First-principles data

RPBE predicts that S diffusion along the Σ19 (331)[1-10] symmetric tilt grain boundary in fcc Cu (remark: the same calculation in r2SCAN missed its lab check) has an Em of the substitutional S–Cu vacancy pair along [11̄0] of 0.42 eV, an Em of the substitutional S–Cu vacancy pair along [116̄] of 0.49 eV, a S interstitial/interstitialcy migration energy, [11̄0] direction of 0.39 eV and a S interstitial/interstitialcy migration energy, [116̄] direction of 1.11 eV.